Calculations on zinc-blende CdSe (F-43m) (+1% uniaxial strain along [110]) with rVV10 yield a strain energy per atom of 0.285 meV/atom and a uniaxial stress σ (positive in tension) of 0.366 GPa.